{"compound": "short-circuited HfN(111)/Hf₀.₅Zr₀.₅O₂(001)/HfN(111) capacitor with a polar Pca2_1 film and Hf-terminated electrodes", "system": "8 cation planes thick, ordered alloy, rock-salt HfN strained to fit the film, abrupt single-domain model, polarization counted from cubic fluorite, polarized from bottom to top, with one O moved from the film's outermost layer into the electrode at the bottom interface, one per 79 Å², neutral cell", "method": "r²SCAN+rVV10", "remark": "not checked against measurements; the electrode is strained by up to 5.3%; the film became distorted at an interface", "electrons transferred from defect to bottom-electrode atoms (Bader)": -0.17, "electrons transferred from defect to top-electrode atoms (Bader)": -0.22, "AIM charge of the moved O [e]": -1.20, "depth of the moved O beyond the electrode's interfacial metal plane [angstrom]": 1.96}